## ordered Lu2S2Te0.5Se0.5 (space group C2/m, no. 12)
r2SCAN+SOC results
mixing energy relative to Lu2S2Se and Lu2S2Te in the Immm structure: 13.10 meV per atom